DFT results

formula & symmetry & case & functional & remark & surface energy [J/m2] \\
\hline
hexagonal AgPt3Sn4 & P63/mmc & (10-10) facet & r2SCAN+rVV10 & - & 1.2 \\
orthorhombic As2Ca9Se6 & Cmcm & (001) facet & r²SCAN & - & 0.6 \\
trigonal BBi2Hf2 & P-3m1 & (0001) facet & r²SCAN & - & 0.1 \\
orthorhombic PdSeY2 & Cmcm & (010) facet & r²SCAN & - & 0.5 \\
monoclinic Cu16Ge6NiZn & Pm & (010) facet, spin-restricted & r²SCAN & - & 1.1 \\
orthorhombic CuKSe4Y2 & Cmcm & (130) facet & r2SCAN+rVV10 & - & 0.6 \\
rhombohedral Al3HfScV & R3m & (12-32) facet & r²SCAN & - & 1.9 \\
monoclinic Cs2Cu2I6Mg & P21/m & (101) facet & r2SCAN+rVV10 & - & 0.1 \\
CsGaSe2-mC64 & C2/c & (110) facet & r²SCAN & - & 0.3 \\
monoclinic Au15Cu2In2Nb & Pm & (100) facet, differently terminated & r²SCAN & - & 0.9 \\
trigonal BiO6RhTe & P-31c & (0001) facet & r²SCAN & - & 0.8 \\
cubic GaSi23 & Pm-3n & (310) facet & r²SCAN & perhaps lowered by a distortion & 1.1 \\
hexagonal Cr2MnN3 & P6322 & (10-12) facet & r²SCAN & - & 2.5 \\
tetragonal CaCuN & P42/mmc & (001) facet & r²SCAN & may be polar & 1.9 \\
galena (PbS) & Fm-3m & (210) facet & r2SCAN+rVV10 & - & 0.4 \\
KSrCa3Co8GaGe7 & I4mm & (001) surface & r2SCAN+rVV10 & - & 0.3 \\